First-principles data

Q: What does r2SCAN meta-GGA give for an O atom (bonded to 2 In, 1 Ga and 1 Zn; to 2 In and 1 Ga without the defect; 3.74 Å from the defect) at interstitial H (charge +1; as a hydroxyl; nearest metals Zn at 2.3 Å, Zn at 2.4 Å, Ga at 2.5 Å, Ga at 2.8 Å and In at 3.2 Å) in a-InGaZnO4 (cooling rate 270 K/ps) (remark: such values missed their lab check; a learned potential made the glass)?
A: The NQCC C_Q for ¹⁷O is 4.87 MHz and the ηQ is 0.44.